Simulation summary

single O atom adsorbed on a suspended h-BN monolayer / HSE06 (remark: such sites, shapes and spins missed their lab check) / net spin magnetic moment (q = -1) 1 μB / distance from O to the nearest B atom, charge state q = -1 1.45 angstrom / O Bader charge, charge state -1 -0.91 e / net spin magnetic moment (q = -2) 0.0 μB / distance from O to the nearest B atom, charge state q = -2 1.50 angstrom / O Bader charge, charge state -2 -1.60 e
V on Se (substitutional) in a freestanding 2H-WSe2 monolayer / HSE06 (remark: may be a broken-symmetry spin state; such sites, shapes and spins missed their lab check) / net spin magnetic moment (q = +1) 2 μB / net spin magnetic moment (q = 0) 1 μB / net spin magnetic moment (q = -1) 2 μB
V_O + H near the interface of a-HfO2 on a-InGaZnO4, 1.1 Å into the amorphous HfO2 from interface 1 / HSE06 (remark: one site in one model) / net spin magnetic moment in charge state +1 0.00 μB / distance from the H atom to its nearest bonded neighbor, Hf, in the +1 charge state 2.132 angstrom / q_IAO(H), charge state +1 -0.39 e
V_O defect in the interface region of a-HfO2 on a-In2O3, 1.3 Å into the amorphous In2O3 from interface 1, at a site bonded to 1 Hf + 3 In / HSE06 (remark: one site in one model) / net spin magnetic moment in charge state 0 0.00 μB / nearest In–In spacing across the vacancy for q = 0 3.05 angstrom
V_Ga close to the coherent Al0.5Ga0.5N/GaN(0001) heterointerface, Al0.5Ga0.5N strained to GaN, 6.0 Å into the Al0.5Ga0.5N from interface 2, the N face, (000-1), of GaN against Al0.5Ga0.5N, at a site bonded to 4 N / HSE06 (remark: one site in one model) / net spin magnetic moment in charge state 0 3 μB / nearest N–N spacing across the vacancy for q = 0 3.47 angstrom / maximum Hirshfeld spin moment on a single atom (N), charge state 0 0.64 μB
an O vacancy near the interface of amorphous Al2O3 on amorphous InGaZn4O7, 3.0 Å into the amorphous Al2O3 from interface 2, at a site bonded to 3 Al / HSE06 (remark: one site in one model) / net spin magnetic moment in charge state +2 0.00 μB / nearest Al–Al spacing across the vacancy for q = +2 3.35 angstrom
N vacancy near the interface of Al0.25Ga0.75N strained in-plane to the GaN(0001) lattice, 1.6 Å into the Al0.25Ga0.75N from interface 2, the N face, (000-1), of GaN against Al0.25Ga0.75N, at a site bonded to 1 Al + 3 Ga / HSE06 (remark: one site in one model) / net spin magnetic moment in charge state +3 0.00 μB / nearest Ga–Ga spacing across the vacancy for q = +3 3.91 angstrom
V_O defect in the interface region of a-HfO2 on a-InGaZn4O7, 0.9 Å into the amorphous InGaZn4O7 from interface 2, at a site bonded to 1 Hf + 1 In + 2 Zn / HSE06 (remark: one site in one model) / net spin magnetic moment in charge state +2 0.00 μB / nearest Zn–Zn spacing across the vacancy for q = +2 3.25 angstrom
near-interface O vacancy with 2 N substituting for 2 adjacent O in model 2 of a-SiO2 on a-InGaZnO4, 0.4 Å into the amorphous SiO2 from interface 1 / HSE06 (remark: one site in one model) / net spin magnetic moment in charge state 0 0.00 μB
Ga dangling bond (backed by three N) with added H near the interface of SiO2 on the polar faces of GaN, 0.7 Å into the GaN from interface 1, the Ga face, (0001), of GaN against SiO2 / HSE06 (remark: one site in one model) / net spin magnetic moment in charge state 0 0.00 μB
OH-substituted 1T-ZrSe2 single layer, OH on the Se sublattice, free-standing / HSE06 (remark: a carrier spreads over the cell; such sites, shapes and spins missed their lab check) / net spin magnetic moment (q = 0) 1 μB
near-interface O vacancy with 2 incorporated H atoms in an amorphous Al2O3/bixbyite In2O3(001) stack, 2.4 Å into the bixbyite In2O3 from interface 1 / HSE06 (remark: one site in one model) / net spin magnetic moment in charge state +2 0.00 μB
pristine free-standing hexagonal SiO2 bilayer with one B atom on it, at the transition state for passing through / RPBE-D3(0) on r2SCAN+rVV10 geometries / magnetic moment from the integrated net spin density 1 μB
silicon substituted for carbon near the interface of SiO2 with the (11-20) face of 4H-SiC, 0.3 Å into the 4H-SiC from interface 2, at a site bonded to 1 O + 3 Si / HSE06 (remark: one site in one model; its depth differs with its charge) / net spin magnetic moment in charge state -1 1 μB / distance from the Si atom to its nearest bonded neighbor, O, in the -1 charge state 1.602 angstrom / q_IAO(Si), charge state -1 1.00 e / maximum Hirshfeld spin moment on a single atom (Si), charge state -1 0.32 μB
an O vacancy with 2 N in place of 2 O beside it near the interface of amorphous Al2O3 on amorphous InGaZnO4, 0.7 Å into the amorphous InGaZnO4 from interface 2 / HSE06 (remark: one site in one model) / net spin magnetic moment in charge state +3 1 μB / maximum Hirshfeld spin moment on a single atom (N), charge state +3 0.43 μB
Si(001)/SiO2 interface, Si dangling bond (backed by three Si, a model of the Pb1 centre) with B in place of the Si near the interface, 0.7 Å into the Si from interface 2 / HSE06 (remark: one site in one model) / net spin magnetic moment in charge state -1 1 μB / distance from the B atom to its nearest bonded neighbor, Si, in the -1 charge state 2.005 angstrom / q_IAO(B), charge state -1 -0.83 e / maximum Hirshfeld spin moment on a single atom (B), charge state -1 0.45 μB
a regular Si-Si bond near the interface of SiO2 on Si0.5Ge0.5(001) strained to Si, 1.6 Å into the Si0.5Ge0.5 from interface 1, at a site bonded to 1 Ge + 1 O + 2 Si / HSE06 (remark: one site in one model) / net spin magnetic moment in charge state +1 1 μB / nearest Si–Si spacing across the vacancy for q = +1 2.69 angstrom / maximum Hirshfeld spin moment on a single atom (Si), charge state +1 0.39 μB
V_O + 2 H near the m-HfO2(001)/a-SiO2 interface, 1.5 Å into the monoclinic HfO2 from interface 1 / HSE06 (remark: one site in one model; the passivant doesn't stay bonded at the defect; its depth differs with its charge) / net spin magnetic moment in charge state +4 0.00 μB
Ga-site Ti with added H close to the a-Al2O3/a-InGa3Zn2O8 interface, 2.2 Å into the amorphous InGa3Zn2O8 from interface 1 / HSE06 (remark: one site in one model) / net spin magnetic moment in charge state +2 0.00 μB
Cu substitutional at the Hf site of freestanding single-layer 1T-HfS2 / HSE06 (remark: such sites, shapes and spins missed their lab check) / net spin magnetic moment (q = +2) 1 μB / distance from Cu to the nearest S atom, charge state q = +2 2.26 angstrom / Cu Bader charge, charge state +2 0.71 e / net spin magnetic moment (q = +1) 0.0 μB / distance from Cu to the nearest S atom, charge state q = +1 2.28 angstrom / Cu Bader charge, charge state +1 0.72 e
an O vacancy with added N near the interface of amorphous HfO2 on amorphous InGa3Zn2O8, 2.5 Å into the amorphous InGa3Zn2O8 from interface 1 / HSE06 (remark: one site in one model; its depth differs with its charge) / net spin magnetic moment in charge state +4 1 μB / distance from the N atom to its nearest bonded neighbor, O, in the +4 charge state 1.293 angstrom / q_IAO(N), charge state +4 0.15 e / maximum Hirshfeld spin moment on a single atom (N), charge state +4 0.52 μB
free-standing 2H-MoS2 monolayer with an adsorbed Si atom / HSE06 (remark: such sites, shapes and spins missed their lab check) / net spin magnetic moment (q = -1) 1 μB / distance from Si to the nearest S atom, charge state q = -1 2.22 angstrom / Si atom height h relative to the outer atomic plane of the sheet at charge -1 1.76 angstrom / Si Bader charge, charge state -1 0.81 e
dangling bond on a silicon atom with two Si and one O nearest neighbors, in the vicinity of the interface of the Si(001)/SiO2/Al2O3 stack, 0.6 Å into the Si from interface 1, the upper (001) face of Si against SiO2 / HSE06 (remark: one site in one model) / net spin magnetic moment in charge state +1 0.00 μB / distance from the Si atom to its nearest bonded neighbor, O, in the +1 charge state 1.593 angstrom / q_IAO(Si), charge state +1 0.85 e
interstitial H near the interface of amorphous Al2O3 on amorphous In3GaZn2O8, 0.5 Å into the amorphous In3GaZn2O8 from interface 1, bonded to 1 O at charge +1, bonded to 1 Ga + 1 Zn at charge -1 / HSE06 (remark: one site in one model) / net spin magnetic moment in charge state 0 1 μB / q_IAO(H), charge state 0 0.06 e / maximum Hirshfeld spin moment on a single atom (H), charge state 0 0.63 μB